Calculated properties

With DFT-r2SCAN, we obtain for Rh2Cu3Ni3Pd4 (I4/mmm, #139) a near-Fermi-level density of states (DOS, window half-width ≈ 0.4 eV) of 0.824 states/eV per atom, a spin polarisation in the vicinity of the Fermi level of -35.01 % and a highest spin magnetic moment among all atomic sites of 0.919 μB. Calculations on Sb substituting for As in Th3P4-type Np3As4 (I-43d) (1 in 16) with DFT-PBEsol yield a near-Fermi-level density of states (DOS, window half-width ≈ 0.4 eV) of 2.489 states/eV per atom, a spin polarisation in the vicinity of the Fermi level of 85.48 %, a net magnetic moment of the simulation cell (spin only) of 37.04 μB and a highest spin magnetic moment among all atomic sites of 3.005 μB. With DFT (LDA), we obtain for Al substituting for Co (site 3 of 4) in FeCo7 (P-6m2) (14.3% Al) a near-Fermi-level density of states (DOS, window half-width ≈ 0.4 eV) of 1.249 states/eV per atom, a spin polarisation in the vicinity of the Fermi level of -29.75 %, a net magnetic moment of the simulation cell (spin only) of 10.81 μB and a highest spin magnetic moment among all atomic sites of 2.310 μB. Calculations on arsenic replacing silicon (As_{Si}) in hexagonal yttrium disilicide (6.25% As substitution) with DFT-r2SCAN yield a near-Fermi-level density of states (DOS, window half-width ≈ 0.4 eV) of 0.477 states/eV per atom. With DFT (LDA), we obtain for Ti8CN3 (P-4m2) a near-Fermi-level density of states (DOS, window half-width ≈ 0.4 eV) of 0.558 states/eV per atom. Calculations on YTi2Pd9 (P4/mmm, #123) with DFT (LDA) yield a near-Fermi-level density of states (DOS, window half-width ≈ 0.4 eV) of 0.351 states/eV per atom. With DFT-HSE06, we obtain for a neutral native indium interstitial (In_{i}) in La5InTe4 (I4/m, #87) (simulation box of 30 atoms) a near-Fermi-level density of states (DOS, window half-width ≈ 0.4 eV) of 0.412 states/eV per atom. With GAM, we obtain for SrMgZnCuSi2 (C2/m) a near-Fermi-level density of states (DOS, window half-width ≈ 0.4 eV) of 0.358 states/eV per atom. With DFT-PBEsol, we obtain for Hf2TiNbSi8 (Pm, #6) a near-Fermi-level density of states (DOS, window half-width ≈ 0.4 eV) of 0.363 states/eV per atom. Calculations on PuWC2 (Pnma) with DFT-PBEsol yield a near-Fermi-level density of states (DOS, window half-width ≈ 0.4 eV) of 1.313 states/eV per atom. With DFT (LDA), we obtain for chlorine replacing oxygen (Cl_{O}) (next to 2 Bi) in BaBi4O6Br2 (I4/mmm, #139) (1 out of 12) (remark: doubtful) a near-Fermi-level density of states (DOS, window half-width ≈ 0.4 eV) of 0.086 states/eV per atom. Calculations on lanthanum replacing barium (La_{Ba}) (site 1 of 2) in 6H-barium ruthenium trioxide (1 out of 6) with DFT-HSE06 (remark: doubtful) yield a near-Fermi-level density of states (DOS, window half-width ≈ 0.4 eV) of 0.255 states/eV per atom.